Calculated properties

| Formula | Space group | Method | Result |
|---|---|---|---|
| CsAgTiCl6 | P312, trigonal | r2SCAN+rVV10 | shortest Ti–Cl distance 2.35 Å; shortest Ag–Cl distance 2.72 Å; shortest Cs–Cl distance 3.42 Å |
| CeNpAsO | P21, monoclinic | r2SCAN+rVV10 | shortest Np–O distance 2.23 Å; shortest Ce–O distance 2.47 Å; shortest Np–As distance 2.87 Å |
| Ca3CoN3 | Cmcm, orthorhombic | r2SCAN meta-GGA | shortest Co–N distance 1.77 Å; shortest Ca–N distance 2.30 Å |
| ordered RbIn0.5Ga0.5Br3 | Fm-3m, cubic | r2SCAN+rVV10 | shortest In–Br distance 2.68 Å; shortest Ga–Br distance 2.86 Å; shortest Rb–Br distance 3.92 Å |
| Na3Ce2YSe6 | C2/m, monoclinic | r2SCAN+rVV10 | shortest Y–Se distance 2.88 Å; shortest Ce–Se distance 2.97 Å; shortest Na–Se distance 3.01 Å |
| YPdAl3 | P21/m, monoclinic | r2SCAN meta-GGA | shortest Pd–Al distance 2.46 Å; shortest Y–Al distance 3.08 Å |
| LuNi2SiH | Cmcm, orthorhombic | r2SCAN meta-GGA | shortest Ni–H distance 1.67 Å; shortest Ni–Si distance 2.31 Å; shortest Lu–H distance 2.54 Å |
| RbI3 | Pnma | r2SCAN+rVV10 | nearest-neighbour spacing d(I–I) 2.88 Å; shortest Rb–I distance 3.62 Å |
| MnSeS | R3m, rhombohedral | r2SCAN+rVV10 | shortest Mn–S distance 2.35 Å; shortest Mn–Se distance 2.46 Å |
| Sc2RuAu | Fm-3m | r2SCAN meta-GGA | shortest Sc–Au distance 2.84 Å; shortest Sc–Ru distance 2.84 Å |
| Li4CuMn3(PO4)4 | Pm | r2SCAN+U | shortest P–O distance 1.52 Å; shortest Cu–O distance 1.96 Å; shortest Li–O distance 2.06 Å; shortest Mn–O distance 2.09 Å |
| Ti11Co4Al9 | Cmmm, orthorhombic | r2SCAN meta-GGA | shortest Ti–Co distance 2.45 Å; shortest Co–Al distance 2.61 Å; shortest Ti–Al distance 2.74 Å |
| YFeGa4 | P21/m, monoclinic | r2SCAN meta-GGA | shortest Fe–Ga distance 2.36 Å; nearest-neighbour spacing d(Ga–Ga) 2.54 Å; shortest Y–Ga distance 2.96 Å |
| Na2ErYSe4 | P2/m, monoclinic | r2SCAN+rVV10 | shortest Er–Se distance 2.84 Å; shortest Y–Se distance 2.86 Å; shortest Na–Se distance 2.98 Å |
| RbV2PS10 | Pc | r2SCAN+rVV10 | shortest P–S distance 1.98 Å; nearest-neighbour spacing d(S–S) 2.00 Å; shortest V–S distance 2.38 Å; shortest Rb–S distance 3.35 Å |
| AuRu(SO4)2 | P-1 | r2SCAN meta-GGA | shortest S–O distance 1.46 Å; shortest Ru–O distance 2.03 Å; shortest Au–O distance 2.04 Å |
| Na3VSi4O11·H2O | P-1, triclinic | r2SCAN+U | shortest H–O distance 0.97 Å; shortest Si–O distance 1.59 Å; shortest V–O distance 1.97 Å; shortest Na–O distance 2.25 Å |
| Sc3Zr2In3 | Immm | r2SCAN meta-GGA | shortest Zr–In distance 3.09 Å; shortest Sc–In distance 3.10 Å |
| TiFe3Al2 | P4/mmm, tetragonal | r2SCAN meta-GGA | shortest Fe–Al distance 2.47 Å; shortest Ti–Fe distance 2.52 Å |
| Sc4Os7Ge6 | Im-3m, cubic | r2SCAN meta-GGA | shortest Os–Ge distance 2.49 Å; shortest Sc–Os distance 2.88 Å |
| V4Mo3Cr | P4/mmm, tetragonal | r2SCAN meta-GGA | shortest V–Cr distance 2.59 Å; shortest V–Mo distance 2.64 Å |
| CuCoCr4S8 | F-43m | r2SCAN meta-GGA | shortest Co–S distance 2.25 Å; shortest Cu–S distance 2.26 Å; shortest Cr–S distance 2.38 Å |
| CsNpBr6 | R-3m, rhombohedral | r2SCAN+U | shortest Np–Br distance 2.69 Å; shortest Cs–Br distance 3.91 Å |
| strontium chromate(VI) | Cmcm, orthorhombic | r2SCAN meta-GGA | shortest Cr–O distance 1.64 Å; shortest Sr–O distance 2.52 Å |
| GdBe13 | Fm-3c, cubic | r2SCAN meta-GGA | nearest-neighbour spacing d(Be–Be) 2.14 Å; shortest Gd–Be distance 3.01 Å |
| CrTa2O5N | Cm | r2SCAN+U | shortest Ta–N distance 1.89 Å; shortest Ta–O distance 1.94 Å; shortest Cr–N distance 2.00 Å |
| Sc3Zn3In2 | Cmcm, orthorhombic | r2SCAN meta-GGA | nearest-neighbour spacing d(Zn–Zn) 2.39 Å; shortest Zn–In distance 2.62 Å; shortest Sc–Zn distance 2.88 Å |
| CeTcH4 | Ama2, orthorhombic | r2SCAN meta-GGA | shortest Tc–H distance 1.72 Å; shortest Ce–H distance 2.43 Å |
| K4RaH6 | Cmcm, orthorhombic | r2SCAN meta-GGA | shortest K–H distance 2.60 Å; shortest Ra–H distance 2.70 Å |
| Cs3NaMo2S8 | P-3m1 | r2SCAN+rVV10 | shortest Mo–S distance 2.16 Å; shortest Na–S distance 2.82 Å; shortest Cs–S distance 3.48 Å |
| Hf3Cu2Al7 | R-3m, rhombohedral | r2SCAN meta-GGA | shortest Cu–Al distance 2.47 Å; nearest-neighbour spacing d(Al–Al) 2.57 Å; shortest Hf–Al distance 3.03 Å; shortest Hf–Cu distance 3.03 Å |
| NaAgPuS3 | P21/m, monoclinic | r2SCAN meta-GGA | shortest Ag–S distance 2.48 Å; shortest Pu–S distance 2.62 Å; shortest Na–S distance 2.81 Å |